Simulation summary

SrAu₅ (No. 155) by r2SCAN meta-GGA => absorptive part of the interband relative permittivity at 3 eV 6.8, absorptive part of the interband relative permittivity at 5 eV 5.6
YFe₂Ga₂B (No. 123) by r2SCAN meta-GGA => absorptive part of the interband relative permittivity at 0.5 eV 77, absorptive part of the interband relative permittivity at 0.75 eV 45, absorptive part of the interband relative permittivity at 1 eV 32, absorptive part of the interband relative permittivity at 1.25 eV 22, absorptive part of the interband relative permittivity at 1.5 eV 18, absorptive part of the interband relative permittivity at 2 eV 14